{"compound": "In5P4As", "space_group": "R3m", "system": "Sn substituting for P (site 4 of 4), 25% Sn", "method": "DFT-PBEsol", "remark": "doubtful", "net μ_spin per cell [μB]": 0.255, "maximum site-projected spin moment [μB]": 0.091}
{"compound": "diamond-cubic Ge(001) surface", "space_group": "#227", "system": "5.7-Å-thick slab passivated with hydrogen", "method": "DFT-PBEsol", "electron affinity χ [eV]": 3.3}
{"compound": "ZnGeN2", "space_group": "#156", "system": "Fe_Ge center, on 1 of 9 sublattice sites", "method": "r2SCAN+rVV10", "substitution energy [eV]": 0.4}
{"compound": "GeIn2Te4", "system": "neutral Te_In center in a sheet, 28-atom host supercell", "method": "DFT (LDA)", "density of electronic states g(E) within roughly 0.4 eV on either side of the Fermi level [states/eV per atom]": 0.286}